crystal & case & method & remark & stable charge with the Fermi level at the VBM of amorphous InGaZn4O7 [e] & stable charge with the Fermi level at the CBM of amorphous InGaZn4O7 [e] \\
\hline
O interstitial near the amorphous Al2O3/amorphous InGaZn4O7 interface & 0.7 Å into the amorphous Al2O3 from interface 1, bonded to 1 Al + 3 Zn at charge +1, bonded to 1 Al + 1 Ga + 1 Zn at charge -2 & HISS & one site in one model; shallow levels aren't counted; the defect moves or rebonds away from this site; its depth differs with its charge & 1 & -2 \\
substitutional Zn on an Hf site near the amorphous HfO2/amorphous InGaZn4O7 interface & distance to interface 2 = 1.1 Å, in a-HfO2, O coordination number 6 & HSE06 & one site in one model; shallow levels aren't counted & 0.00 & -2 \\